{"formula": "Ba2AgAu3Zn4", "sg": "P-4m2, #115", "xc": "r2SCAN", "single-crystal elastic constant C11 [GPa]": 92.7, "single-crystal elastic constant C12 [GPa]": 39.7, "single-crystal elastic constant C13 [GPa]": 56.8, "single-crystal elastic constant C33 [GPa]": 74.1, "single-crystal elastic constant C44 [GPa]": 20.6, "single-crystal elastic constant C66 [GPa]": 4.7}
{"formula": "Zr4RhPd", "sg": "P4/mcc, #124", "xc": "r2SCAN", "occupation n_4d per Zr atom": 3.0, "EF-referenced center of mass of the occupied Zr 4d partial DOS [eV]": -1.59, "occupation n_4d per Rh atom": 8.3, "EF-referenced center of mass of the occupied Rh 4d partial DOS [eV]": -3.17, "occupation n_4d per Pd atom": 9.2, "EF-referenced center of mass of the occupied Pd 4d partial DOS [eV]": -3.95}